Computed values

hybrid DFT (HSE06) run on zinc sulfide [P3m1], (10-10) in-plane biaxial strain of +1% finished: lattice parameter c = 31.65 Å, density ρ = 4.004 g cm⁻³, mean nearest-neighbor separation = 2.353 Å, minimum distance from Zn to its nearest neighbors = 2.352 Å, first-shell Zn bond distance (max.) = 2.367 Å, perpendicular strain ε⊥ along the (10-10) normal = -0.785 % [experimental value: unstrained ZnS (phase not stated): density = 4.079 g/cm³ (300 K)]